First-principles data

crystal & space group & system & method & remark & result \\
\hline
MnGe53 & No. 216 & - & r2SCAN meta-GGA & - & elastic shear modulus 49 GPa; E 118 GPa \\
TlBS2 & No. 166 & - & r2SCAN meta-GGA & - & high-frequency dielectric constant ε∞ (r2SCAN) 7.13 \\
Ba2Zr7O16 & No. 148 & - & r2SCAN meta-GGA & - & bulk modulus 187 GPa \\
MgSiO3 & Pbcn & interstitial O & r2SCAN, against HSE06's band edges & - & donor transition level below the conduction band minimum 5.76 eV; EA − EV 2.03 eV; trap depth of the deepest defect level, relative to the nearest band edge 3.01 eV \\
L10 PdZn (101) & No. 123 & - & RPBE & - & RPBE adsorption energy of S -0.65 eV \\
Bi4CdSe7 & No. 164 & no spin & r2SCAN+D4 & - & density 7.37 g/cc \\
BiScTe3 & No. 160 & - & r2SCAN+rVV10 & - & degree of elongation of the equilibrium particle shape 1 \\
ScS2 & No. 12 & - & r2SCAN meta-GGA & - & total magnetic moment per atom 0.00 μ_B/atom \\
SrRhPtSn2 (101) & No. 129 & - & r2SCAN meta-GGA & - & γ_surf 1.05 J/m² \\
Sr2PdGe & No. 38 & point defect v_Sr^0, Sr-rich & r2SCAN meta-GGA & - & ΔEf 1.80 eV \\
silver copper sulfide & No. 62 & - & r2SCAN meta-GGA & - & total magnetic moment per atom 0.00 μ_B/atom \\
ZrTi2 (10-12) & No. 191 & - & r2SCAN meta-GGA & - & γ_surf 1.93 J/m² \\
Ti2V2Co & No. 139 & - & r2SCAN+rVV10 & - & elastic shear modulus 65 GPa; E 173 GPa \\
Ho2TeSe2 & Immm & (011) surface & r2SCAN+rVV10 & 4f levels left out & ionization potential (IP) 5.81 eV \\
CoSi4 (100) & No. 139 & no spin & GGA-PBEsol & - & work function 4.74 eV \\
Rb2PbO2 & No. 2 & - & HSE06 hybrid DFT & - & calculated band-gap energy 2.70 eV \\
Sc2Ni6Ge & No. 12 & - & r2SCAN meta-GGA & - & total magnetic moment per atom 0.00 μ_B/atom \\
Zr4Cu2O & No. 227 & - & r2SCAN meta-GGA & - & ΔEf -0.98 eV atom⁻¹ \\
CuHg2AlTe4 (102) & No. 82 & - & r2SCAN+rVV10 & - & γ_surf 0.40 J/m² \\
CaAu10Zn2 & No. 69 & point defect v_Zn^0, Zn-rich & r2SCAN meta-GGA & - & ΔEf 0.93 eV \\
YNi4Al & No. 65 & - & r2SCAN meta-GGA & - & average vacancy-set energy 1.70 eV \\
CuAlSnSe4 & I-4 & (001) surface & r2SCAN+rVV10 & - & γ_surf 0.65 J/m² \\
HoTiO3Cl & No. 12 & - & r2SCAN meta-GGA & - & density 5.57 g/cc; signed distance to the hull of all other phases (positive above) -20 meV per atom \\
Li4Ge5O12 & P-1 & - & r2SCAN+rVV10 & - & density 4.73 g/cc; signed distance to the hull of all other phases (positive above) 13 meV per atom; E_coh 4.95 eV atom⁻¹ \\